Calculations on Pd₃Al (space group I4/mcm) with r2SCAN+SOC yield a calculated band-gap energy of 0.00 eV.
With HSE12, we obtain for the (110) surface plane of MoNiAu₂ (space group P4mm) (5.8 Å slab) a calculated band-gap energy of 0.00 eV.